DFT results

PBEsol predicts that Zn substituting for Ga (next to 1 In, 1 S and 2 Se) in a sheet of In3GaSe3S (1 in 4) has a conduction band minimum below the vacuum level of 5.56 eV.
r2SCAN predicts that a (100)-oriented surface of LiCl2 (P-1) (film 7.0 angstroms in thickness) has a conduction band minimum below the vacuum level of 4.30 eV.